{"formula": "(0001) surface of AlN with three fluorine atoms for every four outermost aluminum atoms", "case": "surface Al atom (bonded to 3 N; 2.1 Å below the adsorbate-free surface's top heavy atom) beside intact adsorbed AlMe3, adsorbed at an areal density of 1.00/nm²", "xc": "PBEsol ΔSCF on r²SCAN+rVV10 geometries", "remark": "its lab check passed, but had no case like this; the slab has an unscreened polarization field; the slab's own field lowers the top's lines by roughly 0.55 eV against the substrate's; its calibration, in a metal, may not carry over; a bond of the surface opens", "core-level Al 2p3/2 binding energy (from the vacuum level of the adsorbate-free surface, calibrated to one measured line) [eV]": 80.61}